{"formula": "In4TeSe2S", "sg": "P3m1", "xc": "SevenNet-l3i5+D3(BJ) (machine-learned potential)", "mean atomic volume [A^3/atom]": 30.6}
{"formula": "Ba2ScNbO6", "sg": "P4/mmm", "xc": "SevenNet-l3i5 (machine-learned potential)", "mean atomic volume [A^3/atom]": 14.6}
{"formula": "CsKCl2", "sg": "Cmcm", "xc": "PET-OMat-S (machine-learned potential)", "mean atomic volume [A^3/atom]": 37.6}
{"formula": "GaAlSe3", "sg": "C2/m", "case": "+2% biaxial strain parallel to (001)", "xc": "PBE", "mean atomic volume [A^3/atom]": 23.8}